K₃SmI₆ in P2₁/c, no. 14 / HSE06 with independent particles, at long wavelengths / Δn(ω→0) (IPA on HSE06 bands): 0.010 / HSE06 independent-particle refractive index in the long-wavelength limit: 1.86
NdTiNbO6 in P3 / r2SCAN / ΔH_f: -3.34 eV/atom